Computed values

Q: What does TPSS give for low-cristobalite AlPO4 (C2221) (remark: doubtful: it includes the strain energy of another functional's geometry)?
A: The relative total energy (P6422 phase taken as zero) is -7.48 meV/atom.

Task: estimate the r2SCAN+rVV10 result for hexagonal NbSi2 (P6/mmm).
Answer: relative total energy (P6422 phase taken as zero) 509.6 meV/atom

Q: What does PET-OMat-S (machine-learned potential) give for orthorhombic TaAl2 (Pnma)?
A: The relative total energy (P6422 phase taken as zero) is -181.8 meV/atom.